hybrid DFT (HSE06) predicts that a Sc atom occupying a Sr lattice site (Sc_Sr) in orthorhombic SrSnO3 [Pnma] (1 of 8 replaced) has a calculated widest gap near the Fermi level of 3.282 eV and a calculated gap between filled and empty levels of 0.000 eV. Measurements on undoped SrSnO3 (orthorhombic, Pnma) find an optical gap of 3.88 eV (powder, UV-Vis reflectance).
DFT (r2SCAN) predicts that Sr2YS3 (11-20) [P-3m1] (8.1 Å thick film) has a work function of 2.0 eV.
GAM gives a neutral P-on-Cu antisite (site 2 of 2) in MgCu2P2O8 [P1] (26-atom cell) a net spin moment of the cell of 0.001 μB and a largest spin moment on one atom of 0.547 μB.
hybrid DFT (HSE06) predicts that Ga5P2Sb3 [Imm2] has a lattice constant a of 4.145 Å, a lattice constant b of 20.70 Å, a lattice constant c of 5.867 Å, a density of 5.118 g/cm³, a mean distance to the nearest neighbour of 2.462 Å and a shortest distance between two atoms of 2.371 Å.
hybrid DFT (HSE06) predicts that Bi2InS4I [C2/m] has a lattice constant a of 12.75 Å, a lattice constant b of 3.940 Å, a lattice constant c of 10.09 Å, a density of 5.839 g/cm³, a mean distance to the nearest neighbour of 2.717 Å and a β of the conventional cell of 117.8 °.
DFT-PBEsol predicts that double perovskite NaBa2O6I (110) (5.9 Å thick film) has an ionization energy of 5.5 eV.
DFT-PBEsol predicts that MoIr2Al [P4/mmm] has a density of states within about 0.4 eV of the Fermi level of 0.384 states/eV per atom.
optB88-vdW gives Cu2HfS3 (010) [P21/m] (7.3 Å thick film) an electron affinity of 4.1 eV.
mBEEF predicts that Ge5Si3C2 (100) [Imm2] (7.2 Å thick film) (remark: doubtful: it includes the strain energy of another functional's geometry) has a surface energy of 1.2 J/m2.
hybrid DFT (HSE06) predicts that a Bi atom occupying a Ge lattice site (Bi_Ge) in ZnGeAs2 [P-4m2] (1 of 8 replaced) has a density of states within about 0.4 eV of the Fermi level of 0.094 states/eV per atom.
DFT-PBEsol gives BP [P42/mnm] a shear modulus (Hill average) of 122.7 GPa, a Young's modulus (Hill average) of 291.4 GPa, an elastic constant C11 of 312.7 GPa, an elastic constant C12 of 86.02 GPa, an elastic constant C13 of 47.10 GPa and an elastic constant C33 of 414.3 GPa. In the lab, BP (F-43m) shows a shear modulus of 136 GPa and a Young's modulus of 324 GPa.
hybrid DFT (HSE06) gives PbS2 (001) [Pa-3] (10.3 Å thick film) a calculated smallest direct gap of 1.739 eV.
DFT (r2SCAN) gives a neutral Sc-on-Y antisite defect (Sc_Y) in YSc2Al3N6 [P-3m1] (48 atoms/cell) a mean outward shift of the defect site's first shell of neighbours of -0.065 Å and a largest shift of a host atom of 0.066 Å.
DFT (r2SCAN) predicts that Sn4PSe3 (100) [I4/mmm] (8.7 Å thick film) has a surface energy of 0.3 J/m2.
OFR2 predicts that S substituting for Te (site 2 of 2) in ScTe [P63/mmc] (25% S) (remark: doubtful: the average over energy may be far from the value at the Fermi level itself, and can even change the other way) has a density of states within about 0.4 eV of the Fermi level of 0.715 states/eV per atom.
SevenNet-l3i5 (machine-learned potential) predicts that the (100) surface of Ta4Al5 [I4/mmm] (8.8 Å film) has a surface energy of 1.9 J/m2.